Calculated properties

With LAK + Landauer transport, we obtain for W at the Σ11 (113)[1-10] symmetric tilt grain boundary in fcc Rh (substituting for Rh, 8.35 solute atoms per nm²) (remark: the same calculation in r2SCAN missed its lab check on pure metals' clean boundaries; the solute hardly binds there; the solute's site lies off the boundary plane; may not be converged) a solute contribution to the specific grain boundary resistance of 0.589 fΩ m², a resistance-area product of 0.775 fΩ m², an average electron reflection coefficient of 64.9 % and an areal Landauer conductance of 0.8369 ×10¹⁵ S/m². With PBEsol + Landauer transport, we obtain for the Σ3 (112) symmetric tilt grain boundary about the [1$\bar{1}$0] axis in CsCl-type RuAl, with Zn substituting for Ru (2.29 solute atoms per nm²) (remark: the same calculation in r2SCAN missed its lab check on pure metals' clean boundaries; may not be converged) a solute contribution to the specific grain boundary resistance of 0.416 fΩ m², a resistance-area product of 1.04 fΩ m², an average electron reflection coefficient of 58.7 % and an areal Landauer conductance of 0.5651 ×10¹⁵ S/m². Calculations on interstitial-site C at the 22° asymmetric boundary joining (10 $\bar{9}$ $\bar{1}$ 7) and (5 $\bar{1}$1 6 7) grain surfaces in Ru (hcp) (site ranked 74 of 101 from the most stable by a learned potential, 0.84 solute atoms per nm²) with LAK + Landauer transport (remark: the same calculation in r2SCAN missed its lab check on pure metals' clean boundaries) yield a solute contribution to the specific grain boundary resistance of 0.017 fΩ m², a resistance-area product of 0.681 fΩ m², a mean electron reflectivity seen from the (10 $\bar{9}$ $\bar{1}$ 7) grain of 51.4 %, a mean electron reflectivity seen from the (5 $\bar{1}$1 6 7) grain of 52.6 % and an areal Landauer conductance of 0.7641 ×10¹⁵ S/m². With LAK + Landauer transport, we obtain for a (110) twin grain boundary in MnP-type NiSi decorated with interstitial N atoms (2.94 solute atoms per nm²) (remark: the same calculation in r2SCAN missed its lab check on pure metals' clean boundaries) a solute contribution to the specific grain boundary resistance of 0.81 fΩ m², a resistance-area product of 2.00 fΩ m², an average electron reflection coefficient of 54.5 % and an areal Landauer conductance of 0.2727 ×10¹⁵ S/m². Calculations on interstitial O at the asymmetric 48.9° grain boundary (1 -4 0)/(-10 -2 7) (Σ51) in bcc Mo (site ranked 36 of 121 from the most stable by a learned potential, 0.81 solute atoms per nm²) with PBEsol + Landauer transport (remark: the same calculation in r2SCAN missed its lab check on pure metals' clean boundaries) yield a solute contribution to the specific grain boundary resistance of 0.041 fΩ m², a resistance-area product of 1.02 fΩ m², a mean electron reflectivity seen from the (1 $\bar{4}$ 0) grain of 57.2 %, a mean electron reflectivity seen from the ($\bar{1}$0 $\bar{2}$ 7) grain of 55.1 % and an areal Landauer conductance of 0.5492 ×10¹⁵ S/m². With r2SCAN + Landauer transport, we obtain for the Σ3 (112) symmetric tilt grain boundary about the [1$\bar{1}$0] axis in CsCl-type NiAl, with Co substituting for Ni (2.49 solute atoms per nm²) (remark: this method missed its lab check on pure metals' clean boundaries; the solute hardly binds there; the solute's site lies off the boundary plane; what a magnetic solute adds depends strongly on the functional; the functionals differ on the solute's moment; may not be converged) a solute contribution to the specific grain boundary resistance of 0.127 fΩ m², a resistance-area product of 0.418 fΩ m², an average electron reflection coefficient of 30.4 % and an areal Landauer conductance of 0.7287 ×10¹⁵ S/m². Calculations on O_i at the asymmetric 31° ($\bar{5}$ $\bar{3}$ 4)/($\bar{3}$ 2 1) GB in θ-CuAl$_2$ (site ranked 63 of 88 from the most stable by a learned potential, 0.91 solute atoms per nm²) with PBEsol + Landauer transport (remark: the same calculation in r2SCAN missed its lab check on pure metals' clean boundaries) yield a solute contribution to the specific grain boundary resistance of 0.113 fΩ m², a resistance-area product of 1.05 fΩ m², a mean electron reflectivity seen from the ($\bar{5}$ $\bar{3}$ 4) grain of 51.4 %, a mean electron reflectivity seen from the ($\bar{3}$ 2 1) grain of 49.8 % and an areal Landauer conductance of 0.4840 ×10¹⁵ S/m². Calculations on the Σ5 (210) symmetric tilt grain boundary about the [001] axis in L12 Al$_3$Sc, with W substituting for Al (2.68 solute atoms per nm²) with r2SCAN + Landauer transport (remark: this method missed its lab check on pure metals' clean boundaries; may not be converged) yield a solute contribution to the specific grain boundary resistance of 1.32 fΩ m², a resistance-area product of 2.85 fΩ m², an average electron reflection coefficient of 62.2 % and an areal Landauer conductance of 0.2179 ×10¹⁵ S/m². With PBEsol+SOC + Landauer transport, we obtain for Ni solutes at the symmetric Σ3 (111)[1$\bar{1}$0] tilt boundary in bcc W (interstitial, 1.44 solute atoms per nm²) (remark: the same calculation in r2SCAN missed its lab check on pure metals' clean boundaries; may not be converged) a solute contribution to the specific grain boundary resistance of -0.18 fΩ m², a resistance-area product of 1.26 fΩ m², an average electron reflection coefficient of 50.0 % and an areal Landauer conductance of 0.3957 ×10¹⁵ S/m². With PBEsol+SOC + Landauer transport, we obtain for Mg at the Σ5 (210)[001] symmetric tilt grain boundary in fcc Ir (substituting for Ir, 6.05 solute atoms per nm²) (remark: the same calculation in r2SCAN missed its lab check on pure metals' clean boundaries; may not be converged) a solute contribution to the specific grain boundary resistance of 0.489 fΩ m², a resistance-area product of 0.985 fΩ m², an average electron reflection coefficient of 65.8 % and an areal Landauer conductance of 0.6684 ×10¹⁵ S/m². With r2SCAN + Landauer transport, we obtain for O at the Σ5 (210)[001] symmetric tilt grain boundary in fcc Cu (interstitial, 3.5 solute atoms per nm²) (remark: this method missed its lab check on pure metals' clean boundaries) a solute contribution to the specific grain boundary resistance of 0.47 fΩ m², a resistance-area product of 0.612 fΩ m², an average electron reflection coefficient of 41.4 % and an areal Landauer conductance of 0.6774 ×10¹⁵ S/m². Calculations on interstitial F at the Σ9 (221)[1-10] symmetric tilt grain boundary in fluorite CoSi2 (2.36 solute atoms per nm²) with r2SCAN + Landauer transport (remark: this method missed its lab check on pure metals' clean boundaries; the solute changed the boundary's structure; may not be converged) yield a solute contribution to the specific grain boundary resistance of 0.050 fΩ m², a resistance-area product of 2.04 fΩ m², an average electron reflection coefficient of 62.3 % and an areal Landauer conductance of 0.3059 ×10¹⁵ S/m².